PET-OMat-S (machine-learned potential) run on HfMoGe4 [C2/m] (remark: without LO-TO splitting) finished: highest optical phonon frequency at Γ = 212 cm^-1